First-principles data

[r²SCAN+rVV10] (110) face of rutile TiO₂ without adsorbates, etch step SOCl2(g) → Cl (on 1 Ti) + SOCl (on 1 O and 1 Ti) (SOCl2 breaking its S-Cl bond), 1.15 nm² supercell (remark: sensitive to the slab's thickness): Cl-S separation at the saddle point (bond broken in the reaction) = 2.46 angstrom, lower-bound estimate of the imaginary harmonic frequency at the transition state = 162 cm-1